When Cu at the Pd position (CuPd) in LaPd2Ge (Pnma) (sublattice concentration 1/16) is calculated with GAM (remark: doubtful: it includes the strain energy of another functional's geometry), the substitution energy is 1.6 eV.
When Bi substituting for Sb in Ga4P3Sb (Amm2) (1 in 4) is calculated with r2SCAN, the substitution energy is 0.8 eV.